Computed values

| crystal | space group | case | functional | energy of formation [eV/atom] |
|---|---|---|---|---|
| InNbF8 | P-1, #2 | - | optB86b-vdW | -2.94 |
| platinum digermanide (PtGe2) | Cmce, #64 | - | DFT-r2SCAN | -0.24 |
| La15TcO16Se4S8 | Pmm2, #25 | - | DFT-r2SCAN | -2.98 |
| ZrTi7O16 | C2/m, #12 | - | DFT-r2SCAN | -3.36 |
| Ba3PdV4(PO4)8 | C2, #5 | - | r²SCAN+U | -2.61 |
| CsNbO3 | Pbcm | - | DFT-r2SCAN | -2.62 |
| YZrNi2 | P21/m, #11 | - | DFT-r2SCAN | -0.41 |
| CrOF | P-3, #147 | - | r²SCAN+U+rVV10 | -2.61 |
| Mo2CCl2 | P-3m1, #164 | - | r²SCAN+rVV10 | -0.64 |
| VZn3Ga3 | R-3m, #166 | - | DFT-r2SCAN | -0.13 |
| Ba3MgAu5 | Pmmn | - | DFT-r2SCAN | -0.76 |
| La6ReO12 | R-3, #148 | - | DFT-r2SCAN | -3.34 |
| LiCu3 | Pmmn, #59 | - | DFT-r2SCAN | 0.00 |
| LiRh6In5 | C2/m | - | DFT-r2SCAN | -0.51 |
| Ba3PdRu2O9 | P63/mmc | - | DFT-r2SCAN | -1.93 |
| Li8Sn11RuBr32 | P1, #1 | - | HSEsol | -1.01 |
| YCuS2 | P3m1, #156 | - | DFT-r2SCAN | -1.60 |
| Ba5SrMg2Si4O16 | P2, #3 | - | DFT-r2SCAN | -3.23 |
| Y7Sc4ReN12 | P3m1, #156 | - | r²SCANh | -1.80 |
| Li2InGaTe4 | I-4, #82 | - | r²SCAN+rVV10 | -0.73 |
| Na2Li2Ru7Ga2Al6 | P4/nmm | no spin | r²SCAN+rVV10 | -0.50 |
| Ti2V4C5 | C2/m | - | DFT-r2SCAN | -0.79 |
| Ir2Be2Zn | I4/mmm, #139 | - | DFT-r2SCAN | -0.48 |
| Fe3CoRh4 | P4/mmm, #123 | - | DFT-r2SCAN | -0.18 |